Calculated properties

(100)-oriented YZn<sub>2</sub>Ga<sub>2</sub> surface in No. 129, 6.1 Å thick film; GGA-PBEsol; surface energy σ: 1.30 J m⁻²